DFT results

polar orthorhombic (Pca21) HfO2 with La on 9.38% of the cation sites and V on 9.38% of the cation sites (stress-free, one quasi-random Hf26La3V3O64 cell) was studied in r²SCAN+rVV10 (remark: the polar phase is strongly distorted), where its effective coordination number of O equals 2.9 and its mean bond length of O equals 2.074 Å.
Within r²SCAN+rVV10, tetragonal (P42/nmc) Hf$_{0.5}$Zr$_{0.5}$O$_{2}$:Al,Cl with Al at a cation-site fraction of 6.25% and Cl at an anion-site fraction of 3.12% (unstressed, disorder represented by a single Hf$_{15}$Zr$_{15}$Al$_{2}$O$_{62}$Cl$_{2}$ quasirandom cell) (remark: the tetragonal cell is distorted, and is tetragonal only on average) is found to have an effective coordination number of O of 3.0, a mean bond length of O of 2.101 Å, an effective coordination number of Cl of 3.4 and a mean bond length of Cl of 2.524 Å.
Within r²SCAN+rVV10, Lu-doped polar orthorhombic Hf$_{0.5}$Zr$_{0.5}$O$_{2}$ (Pca2₁) with Lu on 6.25% of cation sites and charge-compensating vacancies on 1.56% of O sites (film constrained in plane to the (111) net of the polar phase, biaxially strained by -2%, own lowest-energy orientation, alloy modeled by one Hf$_{15}$Zr$_{15}$Lu$_{2}$O$_{63}$ SQS) is found to have an effective coordination number of O of 3.4 and a mean bond length of O of 2.125 Å.
Within r²SCAN+rVV10, antipolar orthorhombic Pbca Hf$_{0.25}$Zr$_{0.75}$O$_{2}$ with a calcium cation fraction of 3.12% and a compensating oxygen-vacancy concentration of 1.56% of O sites (unstressed, disorder represented by a single Zr$_{24}$Hf$_{7}$CaO$_{63}$ quasirandom cell) is found to have an effective coordination number of O of 3.4 and a mean bond length of O of 2.143 Å.
Within r²SCAN+rVV10, Y,V:HfO$_{2}$, orthorhombic Pbcn, 6.25% Y + 6.25% V on cation sites (unstressed, disorder represented by a single Hf$_{28}$Y$_{2}$V$_{2}$O$_{64}$ quasirandom cell) is found to have an effective coordination number of O of 2.7 and a mean bond length of O of 2.052 Å.
P21/c Hf$_{0.5}$Zr$_{0.5}$O$_{2}$ with 6.25% of the cations replaced by Sr, charge-balanced by O vacancies at 3.12% site concentration (film constrained in plane to the (001) net of the polar phase, biaxially strained by +2%, own lowest-energy orientation, alloy modeled by one Hf$_{15}$Zr$_{15}$Sr$_{2}$O$_{62}$ SQS) was studied in r²SCAN+rVV10, where its effective coordination number of O equals 3.3 and its mean bond length of O equals 2.131 Å.